Simulation summary

| compound | system | theory | remark | C_Q(¹⁷O) [MHz] |
|---|---|---|---|---|
| low-density non-crystalline InGaZnO4 (mass density 4.75 g/cm³) | O atom (bonded to 1 In, 1 Ga and 2 Zn; 3.20 Å from the defect) at interstitial H (charge -1; as H on metal; nearest metals Ga at 1.6 Å, In at 2.9 Å, Zn at 2.9 Å, In at 3.1 Å and Zn at 3.1 Å) | HSE06 on r²SCAN geometries | such values missed their lab check; a learned potential made the glass; the structure isn't a minimum in HSE06; usually not the lowest form at this charge; includes a lasting rearrangement of the glass | -2.85 |